Computed values

crystal; space group; functional; calculated band gap [eV]
CaMgCu; Pbcm; HSEsol; 0.00